Simulation summary

| Compound | Space group | System | Theory | Remark | Result |
|---|---|---|---|---|---|
| Al2TiV (110) | P4/mmm | 5.8 Å film | DFT-r2SCAN | doubtful | mean NN distance 2.711 Å; film thickness t from the outermost nuclear positions 3.970 Å; min. internuclear distance 2.614 Å |
| BGaInP3 (010) | Cm | 3.7 Å film | DFT-HSE06 | - | mean NN distance 2.064 Å; film thickness t from the outermost nuclear positions 2.225 Å; min. internuclear distance 1.885 Å |
| MoNbW4 (11-20) | P3m1 | 9.0 Å film | DFT-r2SCAN | - | mean NN distance 2.680 Å; film thickness t from the outermost nuclear positions 6.880 Å; min. internuclear distance 2.661 Å |
| Rh2TaZn (100) | I4/mmm | 4.1 Å film | DFT-r2SCAN | - | mean NN distance 2.598 Å; film thickness t from the outermost nuclear positions 2.529 Å; min. internuclear distance 2.548 Å |
| monoclinic InO4Ta (001) | - | 5.2 Å film | DFT-PBEsol | - | mean NN distance 1.909 Å; film thickness t from the outermost nuclear positions 4.288 Å; min. internuclear distance 1.822 Å |
| Cd2Hg3Te5 | Imm2 | (100) surface, 6.9 Å film | DFT-HSE06 | - | mean NN distance 2.788 Å; film thickness t from the outermost nuclear positions 5.029 Å; min. internuclear distance 2.766 Å |
| NiCo2Ge2 | P-6m2 | (11-20) surface, 7.7 Å film | DFT-r2SCAN | not the ground state | mean NN distance 2.346 Å; film thickness t from the outermost nuclear positions 6.152 Å; min. internuclear distance 2.217 Å |
| NbW3 (110) | Fm-3m | 9.0 Å film | DFT-r2SCAN | - | mean NN distance 2.692 Å; film thickness t from the outermost nuclear positions 6.868 Å; min. internuclear distance 2.665 Å |
| AuCu3Sn4 (10-10) | P-3m1 | 3.6 Å film | DFT-r2SCAN | - | mean NN distance 2.586 Å; film thickness t from the outermost nuclear positions 2.099 Å; min. internuclear distance 2.538 Å |
| CGaMo2 (11-20) | R3m | 7.5 Å film | DFT-r2SCAN | - | mean NN distance 2.196 Å; film thickness t from the outermost nuclear positions 6.352 Å; min. internuclear distance 1.982 Å |
| Mg3ScNi4 | P4/mmm | (110) surface, 4.4 Å film | DFT-r2SCAN | - | mean NN distance 2.494 Å; film thickness t from the outermost nuclear positions 3.139 Å; min. internuclear distance 2.469 Å |
| perovskite O3RuY (100) | - | 5.8 Å film | DFT-r2SCAN | - | mean NN distance 2.022 Å; film thickness t from the outermost nuclear positions 4.938 Å; min. internuclear distance 1.938 Å |
| Sr3CoC3N3 | P63/m | (0001) surface, 8.0 Å film | DFT-HSE06 | - | mean NN distance 1.686 Å; film thickness t from the outermost nuclear positions 5.515 Å; min. internuclear distance 1.233 Å |
| Ag5Cu | Amm2 | (010) surface, 8.4 Å film | DFT-r2SCAN | - | mean NN distance 2.674 Å; film thickness t from the outermost nuclear positions 7.268 Å; min. internuclear distance 2.427 Å |
| AuGaS2 (010) | Cc | 4.2 Å film | DFT-HSE06 | - | mean NN distance 2.312 Å; film thickness t from the outermost nuclear positions 2.285 Å; min. internuclear distance 2.305 Å |
| AgGeS2Se | C2/m | atomically thin sheet, 2 layers | r²SCAN+D3(BJ) | - | mean NN distance 2.307 Å; geometric thickness (center to center of the outermost atoms) 18.18 Å; mean spacing of neighbouring layers 9.942 Å |
| Au5SrZn | - | (100)-cut slab, about 11 Å thick, with Pd for the outermost Au | DFT-PBEsol | - | mean NN distance 2.713 Å; geometric thickness (center to center of the outermost atoms) 9.396 Å; nearest-neighbor distance between a substituted site and the rest of the film 2.597 Å |
| AgHfZn | - | (10-10)-cut slab, about 13 Å thick (on the ordered crystal's own axes), with Au for the outermost Ag | DFT-PBEsol | - | mean NN distance 2.758 Å; geometric thickness (center to center of the outermost atoms) 11.55 Å; nearest-neighbor distance between a substituted site and the rest of the film 2.714 Å |
| InPd2Zr (110) | P4/mmm | 7.2 Å film | DFT-r2SCAN | - | mean NN distance 2.773 Å; film thickness t from the outermost nuclear positions 4.896 Å; min. internuclear distance 2.691 Å |
| F2O6P2Te | P-3 | atomically thin sheet, 2 layers | HSE06+D3 | - | mean NN distance 1.574 Å; geometric thickness (center to center of the outermost atoms) 13.34 Å; mean spacing of neighbouring layers 6.936 Å |
| fergusonite LuNbO4 | C2/c | (110) surface, 14.0 Å film | DFT-HSE06 | - | mean NN distance 1.929 Å; film thickness t from the outermost nuclear positions 13.24 Å; min. internuclear distance 1.820 Å |
| F3Li2Rb (100) | I4/mmm | 5.8 Å film | DFT-HSE06 | - | mean NN distance 2.022 Å; film thickness t from the outermost nuclear positions 4.002 Å; min. internuclear distance 1.796 Å |
| TiRu2Ni3Al4 | P4mm | (110) surface, 4.2 Å film | DFT-r2SCAN | - | mean NN distance 2.452 Å; film thickness t from the outermost nuclear positions 2.326 Å; min. internuclear distance 2.404 Å |
| Pb6Se5 (010) | C2/m | 6.3 Å film | DFT-r2SCAN | - | mean NN distance 2.984 Å; film thickness t from the outermost nuclear positions 4.200 Å; min. internuclear distance 2.945 Å |
| V2MoSi | Ama2 | (110) surface, 9.6 Å film | DFT-r2SCAN | - | mean NN distance 2.405 Å; film thickness t from the outermost nuclear positions 8.302 Å; min. internuclear distance 2.281 Å |
| SnTaTi | - | (001)-cut slab, about 7 Å thick, with Pb for the outermost Sn | DFT-PBEsol | - | mean NN distance 2.810 Å; geometric thickness (center to center of the outermost atoms) 4.886 Å; nearest-neighbor distance between a substituted site and the rest of the film 2.818 Å |
| Heusler AlCo2Zr (110) | - | 10.6 Å film | DFT-PBEsol | - | mean NN distance 2.520 Å; film thickness t from the outermost nuclear positions 8.636 Å; min. internuclear distance 2.421 Å |
| Mg3SSe2 (100) | Immm | 3.8 Å film | DFT-HSE06 | - | mean NN distance 2.419 Å; film thickness t from the outermost nuclear positions 2.804 Å; min. internuclear distance 2.348 Å |
| Ba6PdSr2 (111) | Fm-3m | 21.6 Å film | DFT-r2SCAN | - | mean NN distance 3.433 Å; film thickness t from the outermost nuclear positions 18.34 Å; min. internuclear distance 3.090 Å |
| N2Y3 (11-20) | R-3m | 5.2 Å film | DFT-r2SCAN | - | mean NN distance 2.204 Å; film thickness t from the outermost nuclear positions 3.705 Å; min. internuclear distance 2.101 Å |
| CoNi2Ru3 (010) | Cm | 3.9 Å film | DFT-PBEsol | - | mean NN distance 2.403 Å; film thickness t from the outermost nuclear positions 2.427 Å; min. internuclear distance 2.272 Å |
| RhSbSe4 | C2/m | sheet, 3 layers | HSE06+D3 | - | mean NN distance 2.504 Å; geometric thickness (center to center of the outermost atoms) 14.94 Å; mean spacing of neighbouring layers 5.978 Å |